When Suzuki phase Li₆MgBr₈ is calculated with HSE06, the computed direct band gap is 5.96 eV.
We ran a learned potential, quasi-harmonic to first order, on a structure that the potential relaxed and DFT didn't on NiAs-type VP (space group P6₃/mmc, no. 194) and found that its MLIP-predicted CLTE at T = 300 K, averaged over the three axes is 8.6 ppm/K, its average coefficient of linear thermal expansion between 300 and 1000 K from a machine-learned interatomic potential is 9.7 ppm/K, its average Grüneisen parameter at 300 K from a machine-learning potential is 1.53, its MLIP-predicted isochoric thermal pressure coefficient at 300 K is 4.00 MPa/K, its αa(300 K) from a machine-learned interatomic potential is 11.5 ppm/K and its coefficient of thermal expansion in the b direction at 300 K calculated with a machine learning interatomic potential is 11.5 ppm/K.
We ran r2SCAN on BaMg3In2 (space group P6/mmm) and found that its solar absorptance of a flat surface is 33 %, its LSPR quality factor −ε′/ε″ (λ = 250 nm) is 1.47, its power reflection coefficient at 250 nm is 64 %, its luminous transmittance in daylight (10 nm film) is 27 %, its difference in %R between polarizations (λ = 250 nm) is 4 points and its ratio of the second-largest to the largest principal plasma energy is 0.78.
When Na4CuAgSb2 (space group Amm2) is calculated with HSE06, the computed direct band gap is 1.21 eV.